With HSE06 on r2SCAN geometries, we obtain for an In atom (bonded to 6 O at 2.07 to 2.36 Å) in amorphous In-Ga mixed oxide with a molar In-to-Ga ratio of 2:1 (no defects, quench #7) (remark: such values missed their lab check, which had only other elements; a learned potential made the glass) a C_Q(¹¹⁵In) of 318 MHz.
With HSE06 + one-dimensional multiphonon theory, we obtain for a Cr_Si center in sinoite (Si₂N₂O) (N↑ − N↓ equivalent to 3 μB at q = -3 and 4 μB at q = -4) (remark: one charge is never the lowest (negative U); the same atoms are lower as another defect; the spin is unsure; an unsure charge correction; the repulsion is overstated; such values missed their lab check badly, and real capture can be far faster) an electron capture cross section by direct multiphonon emission at 300 K for the defect in charge state -3 of 4.8e-24 cm², an electron capture cross section by direct multiphonon emission at 450 K for the defect in charge state -3 of 7.7e-23 cm², an electron trapping coefficient at 300 K via direct multiphonon emission, trap charge state -3 prior to capture of 8.3e-17 cm³/s and an activation energy of the electron capture cross-section near 300 K, charge state -3 of 0.19 eV.
Calculations on Ge(100)-(2×1) with mixed OH/H termination (one OH and one H on every dimer, all OH on a common side of the row) in which 0.8 OH/nm² have been swapped for Cl (A = 1.28 nm² per surface cell) with HSE06//r2SCAN+rVV10 (remark: r2SCAN+rVV10 missed its lab check on level shifts) yield a valence band maximum of the slab's upper half relative to vacuum of -5.57 eV and an E_CBM − E_vac for the slab's top half of -3.83 eV.
With LAK on r2SCAN geometries, we obtain for a Ga atom (with a share of the trapped electrons; neighbours O at 1.92, 1.92, 2.11 and 2.27 Å; nearest metal Ga at 2.43 Å; 1.69 Å from the defect) at an O vacancy holding one H (charge -1; as H on metal; the missing O was bonded to 3 Ga and 1 Zn; nearest metals Ga at 1.6 Å, Ga at 1.7 Å, Ga at 2.3 Å, Zn at 2.6 Å and Ga at 3.4 Å) in amorphous Ga-Zn mixed oxide with a molar Ga-to-Zn ratio of 5:1 (remark: such values missed their lab check; a learned potential made the glass; metals trap two of the electrons) a C_Q(⁷¹Ga) of -29.1 MHz and an electric field gradient asymmetry parameter of 0.80.
With DFT (r2SCAN), we obtain for an O atom (bonded to 1 Ga and 2 Zn; 3.32 Å from the defect) at an O vacancy (charge +2; the missing O was bonded to 3 Ga; nearest metals Ga at 2.1 Å, Ga at 2.1 Å, Ga at 2.6 Å, Ga at 2.8 Å and Zn at 2.9 Å) in amorphous Ga-Zn mixed oxide with a molar Ga-to-Zn ratio of 2:1 (remark: not checked against measurements; a learned potential made the glass; without the cell's charged background, about 0.2 eV higher per unit of positive charge; with the core hole its sign may differ) an O 1s XPS binding energy shift (initial-state approximation) referenced to the mean of all O sites in the defect-free film of -0.56 eV and an O 1s binding energy shift in the initial-state approximation, relative to the same atom without the defect of 0.04 eV.
Calculations on Y_Zr-Ti_Zr in monoclinic ZrO₂ in P2₁/c (charge 0, spin 1/2, about C1 symmetry, nucleus: O with 1 Ti at 2.07 Å and 3 Zr at 2.19 to 2.48 Å, 2.66 Å from the atom with the most spin) with r2SCAN on HSE06 geometries (remark: a lower, rearranged state exists) yield a ¹⁷O NQCC of -0.88 MHz and a N↑ − N↓ in the atom's Voronoi cell of 0.028 electrons.
Calculations on the recoil ejection of AlF3 from the surface of fluorinated α-Al2O3(0001), with 15.3 bridging F per nm² (kick along the outward normal to the group AlF3 as a whole with ligands that it shared with its neighbours, which has 3 Al-O and 3 F-Al bonds to the surface and whose Al lies 0.84 Å below the highest atom, 1.37 nm² cell at 0 K, one trajectory after a recoil of 6.572 eV) with r2SCAN molecular dynamics (remark: may be off, as the trajectory didn't conserve energy well) yield a z(15.09 fs) − z(0) for AlF₃ of 0.53 Å, a z(37.54 fs) − z(0) for AlF₃ of 1.04 Å, a z(79.54 fs) − z(0) for AlF₃ of 1.52 Å, a z(145.54 fs) − z(0) for AlF₃ of 2.01 Å and a z(223.53 fs) − z(0) for AlF₃ of 2.51 Å.
With optB88-vdW//rev-vdW-DF2, we obtain for the dissociation of adsorbed HCOOH into adsorbed COOH and H on the Ru(0001) surface precovered with 1.9 MeCp ligands per nm² (lateral cell area: 1.59 nm²) (remark: not checked against measurements) a reaction energy with each species adsorbed separately of -0.86 eV.
With r2SCAN+rVV10//rev-vdW-DF2, we obtain for the reaction AlCpI2* → AlI2* + (Cp)* on Al/Cu-terminated η2-CuAl(001) (axes b < c < a) (remark: the same calculation in rev-vdW-DF2 missed its lab check) an apparent activation energy relative to the gas-phase reactant of -1.73 eV.
With rev-vdW-DF2, we obtain for an ordered monolayer of the thiol C6H5F9S (R-SH → RS* + H*, R = 1H,1H,2H,2H-perfluorohexyl, H* on a surface anion) on bare AlN(101̄0) surface (2.59 molecules/nm², 2 per cell) a number of gauche dihedrals in the tail chains of 0 per cell, a mean count of surface attachment bonds of 2 per molecule, a mean molecule–substrate sulfur–aluminum bond distance of 2.39 Å and a F–Al adsorption bond length (F of the molecule, Al of the surface) of 2.13 Å.
With DFT (r2SCAN), we obtain for the Ge_Si–C_Ni pair with C off-center in NiSi in Pnma (isostructural with MnP, 96 sites per supercell, pair at 3.04 Å with a nominal site separation of 2.39 Å, coordination shells sharing no host atoms, 4 silicon and 1 nickel atoms around the carbon) a relaxation volume difference ΔΩ_rel (pair minus sum of isolated defects) of -0.5 Å³, a max. displacement of a matrix atom of 0.59 Å, a Bader charge on Ge of 0.29 e, a minimum Ge-Ni distance of 2.31 Å, a displacement of Ge from the ideal lattice site of 0.05 Å and a Bader charge on C of -2.52 e.
With r2SCAN+rVV10//rev-vdW-DF2, we obtain for SiCl₃F on Co/Si-terminated CoSi₂(110) (remark: the same calculation in rev-vdW-DF2 missed its lab check on binding energies) an adsorption Gibbs free energy ΔG_ads(T, p) at T = 200 °C and p = 10 Pa, harmonic approximation of 0.72 eV, an adsorption Gibbs free energy ΔG_ads(T, p) at T = 300 °C and p = 10 Pa, harmonic approximation of 0.96 eV and an adsorption Gibbs free energy ΔG_ads(T, p) at T = 400 °C and p = 10 Pa, harmonic approximation of 1.19 eV.
Calculations on an In atom (bonded to 5 O at 1.97 to 2.34 Å; 3.1 Å from the defect's centre; 0.4 Å into the amorphous SiO2 from the interface) at an O vacancy with added H and F (charge +2; 0.3 Å into the amorphous InGaZnO4 from the interface) in a stack of a-SiO₂ on a-InGaZnO₄ with PBEsol ΔSCF on HSE06 geometries (remark: atoms' shifts narrowly missed their lab check; one small model of the interface; includes a wider rearrangement of the stack; includes this model's interface dipole) yield an In 3d CLS vs. mean BE inside defect-free a-InGaZnO₄ of 0.79 eV, an In 3d initial-state shift with respect to the average binding energy in the interior of the amorphous InGaZnO₄ without the defect of 0.53 eV and a final-state term in ΔEB(In 3d), taking the interior mean of the defect-free amorphous InGaZnO₄ as zero of 0.26 eV.
Calculations on the etch step (*Br)(*SH)2ZnBr → the surface without it + ZnBr2(g) (ZnBr2 leaving; once the site has reacted with 2 HBr) on zb-ZnS(110), bare (A = 1.22 nm² per surface cell) with HSE06-D3(BJ)//r2SCAN+rVV10 (remark: not checked against measurements) yield an E_rxn to the isolated products of 1.41 eV.
With LAK ΔSCF on r2SCAN geometries, we obtain for an O atom (bonded to 4 Hf at 2.14 to 2.25 Å; 3.6 Å from the defect's centre; 4.2 Å into the monoclinic HfO2(010) from the electrode's outer plane) at F on O's site (2.4 Å into the monoclinic HfO2(010) from the electrode's outer plane) in a stack of m-HfO₂(010) between Pt(111) electrodes (remark: atoms' shifts narrowly missed their lab check; one small model of the interface; the oxide's binding energies are probably too high) an O 1s CEBE (zero at EF, scale calibrated to one measured line) of 530.31 eV.
Calculations on Pt/Co(0001) (single adatom, 1.5% biaxial tensile strain) with transition-state theory on r2SCAN+rVV10 with RPBE's prefactor (remark: not checked against measurements) yield an adatom hop rate per path along the easy diffusion direction at 25 °C of 4e+10 s⁻¹.
Calculations on a free-standing wurtzite (P6_3mc) ZnO(101̄0) slab with 6 cation layers (2×1 cell, bare, 1 Ca_Zn per 34 Å² cell, dopants in the second cation layer) with PBEsol on r2SCAN+rVV10 geometries (remark: not checked against measurements) yield a solution energy (taking up rock-salt CaO and giving off wurtzite ZnO) of 0.466 eV per Ca and a change in vacuum-level offset upon doping (face nearer the dopants minus far face) of 0.20 eV.
Calculations on an individual Ni adatom at the Zr(0001) B-step with triangular microfacets with RPBE (remark: the same calculation in r2SCAN+rVV10 missed its lab check on barriers; the adatom is metastable, as it's lower once it enters or rearranges the surface; the program warned about an electronic state; the slab's magnetism may be an artefact) yield a migration barrier on the upper terrace, by hopping of 0.173 eV, a hopping activation energy along the base of the step of 0.078 eV, an Ea for step descent by hopping (initial state at the upper step edge) of 1.213 eV, a step-edge (Ehrlich–Schwoebel) barrier for interlayer hopping, descent saddle minus terrace saddle of 1.030 eV, an energy barrier for an adatom at the upper step edge to descend by exchange with a step-edge atom of 0.376 eV and an additional step-edge barrier for exchange descent, taken as descent saddle energy minus terrace saddle energy of 0.192 eV.
Calculations on an O atom (in C2H5O; bonded to C, and to Si of the surface) of reacted EtOH (split into C2H5O (on Si) and H (on C)) on bare (112̄0) face of 4H-SiC (adsorbate coverage of 0.93 per nm²) with HSE06 ΔSCF on r2SCAN+rVV10 geometries (remark: not checked against measurements; other products may be lower) yield an O 1s core-level shift relative to O bonded to H and C in gaseous EtOH of -2.33 eV.
Calculations on a Cᵢ center in B1 PbS with DD-RSH-CAM (remark: a lower state may be missing; spin-orbit coupling matters here, and is left out; a charge may not be stable; this method missed its lab check) yield an E(4+/3+) - E_VBM of 0.15 eV, an E_CBM - E(4+/3+) of 0.44 eV, an E(3+/0) - E_VBM of 0.20 eV, an E_CBM - E(3+/0) of 0.39 eV, an E(0/-) - E_VBM of 0.53 eV and an E_CBM - E(0/-) of 0.06 eV.
With DFT (r2SCAN), we obtain for a Ga atom (bonded to 4 O; 3.56 Å from the defect) at an O vacancy holding two H (charge +2; as one H on metal and a hydroxyl; the missing O was bonded to 1 In and 2 Ga; nearest metals Ga at 1.9 Å, In at 1.9 Å, Ga at 3.1 Å, Ga at 3.2 Å and Ga at 3.6 Å) in non-crystalline In–Ga–Zn oxide with [In]:[Ga]:[Zn] = 2:3:1 (remark: such values missed their lab check; a learned potential made the glass; includes a lasting rearrangement of the glass) a C_Q(⁷¹Ga) of -17.6 MHz and an electric field gradient asymmetry parameter of 0.43.
With DFT (r2SCAN), we obtain for a Zn atom (bonded to 5 O; to 4 O without the defect; 3.78 Å from the defect) at an O vacancy holding two H (charge 0; as two H on metals; the missing O was bonded to 2 In and 2 Zn; nearest metals In at 2.1 Å, Zn at 2.3 Å, In at 2.4 Å, Zn at 2.6 Å and Zn at 3.7 Å) in non-crystalline In–Ga–Zn oxide with [In]:[Ga]:[Zn] = 5:1:3 (remark: not checked against measurements; a learned potential made the glass; with the core hole its sign may differ) a Zn 1s XPS binding energy shift (initial-state approximation) referenced to the mean of all Zn sites in the defect-free film of -0.15 eV and a Zn 1s binding energy shift in the initial-state approximation, relative to the same atom without the defect of -0.18 eV.
With RPBE//r2SCAN+rVV10, we obtain for the Si₀.₅Ge₀.₅(100)-(2×1):Cl surface (one Cl on each dimer atom) with 6.5 O per nm² then adsorbed (A = 1.23 nm² per surface cell) (remark: a rebuilt layer, which a real surface needn't reach; one random arrangement of the alloy; r2SCAN+rVV10 missed its lab check on level shifts) a vacuum level shift relative to the unmodified surface, referenced to the electrostatic potential deep in the slab of -0.59 eV.
Calculations on Sb-doped 4H-SiC (P6₃mc, 0.781% of C sites substituted, 3.8×10²⁰ cm⁻³) (ordered array of neutral impurities on hexagonal (h) sites, 4 nearest-neighbor Si, pure host's r2SCAN lattice, local symmetry 3m, spin-orbit coupling neglected) with DFT (r2SCAN) (remark: not checked against measurements; another form is close in energy, and other methods may prefer it; the valence band edge is ill-defined) yield a doping-induced shift of the lowest VBM-derived level of -0.061 eV, a spectral weight of the lowest sublevel of the split valence band edge of 62 %, an Ev(doped) − Ev(undoped) for the second-lowest sublevel of the split edge of 0.271 eV and a spectral weight of the second-lowest VBM-derived level of 29 %.
Calculations on a W_Ti center in rutile (TiO₂) (charge 0, spin 1, about Cs symmetry, nucleus: Ti with 6 O at 1.93 to 2.00 Å, 3.56 Å from the atom with the most spin) with hybrid DFT (HSE06) (remark: hardly checked against measurements for such a metal; much of the isotropic part may be the PAW potential's error; the orbital term is left out, and may be large) yield an isotropic part of the ⁴⁷Ti hyperfine tensor of -6.22 MHz.
With RPBE//rev-vdW-DF2, we obtain for cyclo[CH(CH₃)CH₂N(CH₃)₂SiHO]_ads → cyclo[CH(CH₃)CH₂N(CH₃)₂SiO]_ads + H_ads at the nickel (111) surface (remark: not checked against measurements) a reaction energy with each species adsorbed separately of -0.35 eV.
With r2SCAN + T-matrix, we obtain for a H_N center in BN in F4̄3m (q = +1, 1 unpaired spin) (remark: not checked against measurements; the defect's scattering is probably a little low; a charged defect's resonance can depend on the cell's size; leaves out scattering by the defect's spin or reorientation) a ν_res, lowest resonant scattering frequency of phonons, sharp or broad, from phase shifts of 9.2 THz.
Calculations on Zn on Ga's site next to Zr on Ga's site in beta-Ga2O3 in C2/m (charge 0, on the Ga site with 6 O at 1.94 to 2.07 Å, atom: Zr with 6 O at 1.97 to 2.23 Å, part of the defect) with DFT (r2SCAN) yield a ground-state partial charge on zirconium from Bader analysis of 2.67 e.
Calculations on the reaction HfH(cyclo[CCHCHCHCH])(Cp)* → Hf(cyclo[CCHCHCHCH])(Cp)* + H* on Hf/N-terminated HfN(100) with r2SCAN+rVV10//rev-vdW-DF2 (remark: the same calculation in rev-vdW-DF2 missed its lab check) yield a forward activation barrier from the adsorbed reactant of 1.23 eV.
Calculations on a Rh_Hf center in monoclinic HfO₂ (charge +2, spin 3/2, about C1 symmetry, nucleus: O with 1 Rh at 1.85 Å and 2 Hf at 2.25 to 2.45 Å, 1.85 Å from the atom with the most spin) with hybrid DFT (HSE06) (remark: a lower, rearranged state exists) yield a p-orbital spin population in the atom's PAW sphere of 0.398 electrons.
Calculations on the reaction Mo(N(CH3)2)4* → Mo(CH3NCH2)(N(CH3)2)3* + H* on Mo/Si-terminated tetragonal MoSi2(110) with RPBE//rev-vdW-DF2 yield a forward activation barrier from the adsorbed reactant of 0.69 eV and an apparent activation energy relative to the gas-phase reactant of 0.08 eV.
Calculations on aqueous-phase HF₂⁻ attack cleaving the Hf–N linkage of the HfF₃-NH₂ cluster representing an oxidized hafnium nitride surface (plus 3 explicit H2O, etchant conc. 1 M, route beginning with attachment of the incoming group to the metal) with r2SCAN-D4/SMD//B3LYP-D4 (remark: this method missed its lab check; includes the metal's uptake of water; the metal may hold too few waters) yield a free energy of the product complex with respect to the isolated reactants at 25 °C of -232.7 kJ mol⁻¹.